Calculated properties

| Formula | System | Method | Remark | net areal density of Al atoms added per cycle at 100 °C [atoms/nm²] | net areal density of Ni atoms added per cycle at 100 °C [atoms/nm²] |
|---|---|---|---|---|---|
| thermal ALD of NiAl on Al/Ni-terminated NiAl(110) from Ni(tmeda)Cl2, then AlH3(N(CH3)3) | doses: 10 Pa for 2 s then 100 Pa for 10 s, with 5 s purges, tmeda: tetramethylethylenediamine | a mean-field microkinetic model on optB88-vdW//rev-vdW-DF2 (worse than guessing on published processes) | this model missed its lab check; the model has no sink for the precursor's carbon, so any that stays limits growth; the cycles deposit an excess of the co-reactant's metal, off the film's composition, with solid C favoured; the amount may depend on the film's assumed reach; the co-reactant alone keeps depositing its own metal; the cycles swing, perhaps falsely, and their mean is taken | 24000 | 12 |